At the PBEsol level, a (010)-oriented surface of MoNbTaP$_{3}$ (Cm, No. 8) (9.8 Å film) shows a work function of 4.30 eV.

According to HSEsol, a (001)-oriented surface of MnP-type iron arsenide (8.9 Å film) (remark: not the ground state; doubtful) has a work function of 4.89 eV.

At the r2SCAN level, a sheet of VSb3Se8 (R-3m) (2 layers) shows a work function of 5.61 eV.

According to PBEsol, the (0001) surface of Rh7Pt2 (P-31m) (13.2 Å film) has a work function of 5.35 eV.